First-principles data

Ca3La2 intermetallic (R-3m), neutral Ca self-interstitial, cell size N_atoms = 35
functional: DFT (PBEsol)
DOS within ~0.4 eV of EF: 1.377 states/eV per atom

scandium niobium silicide (ScNb2Si2) (P4/mbm), neutral Nb vacancy defect, cell size N_atoms = 30
functional: r²SCAN+D3(BJ)+SOC
DOS within ~0.4 eV of EF: 0.557 states/eV per atom

La2Pd3CuAl4 intermetallic (P-4m2), Ni at the Cu position, 1 of 4 replaced
functional: vdW-DF-C09
DOS within ~0.4 eV of EF: 0.727 states/eV per atom

WTaCN (P-6m2), neutral W vacancy defect (next to 6 C), cell size N_atoms = 32
functional: DFT (PBEsol)
DOS within ~0.4 eV of EF: 0.252 states/eV per atom

Ta4Mo2RuCo (R-3m), W substituting for Mo, 1 in 8
functional: HSE06 hybrid DFT
DOS within ~0.4 eV of EF: 0.289 states/eV per atom
electron spin polarization in an energy window around EF: 22.98 %
total spin moment ms of the cell: 5.308 μB
highest spin magnetic moment among all atomic sites: 1.844 μB

Mg3PdCu intermetallic (Cmcm)
functional: HSE06 hybrid DFT
DOS within ~0.4 eV of EF: 0.278 states/eV per atom

Y3GeTe2 (P-3m1), neutral H interstitial, cell size N_atoms = 24
functional: WC
DOS within ~0.4 eV of EF: 0.317 states/eV per atom

Nb10Sn7 (P-31m), Cd substituting for Sn (6-fold site), 1 in 14
functional: HISS
DOS within ~0.4 eV of EF: 0.407 states/eV per atom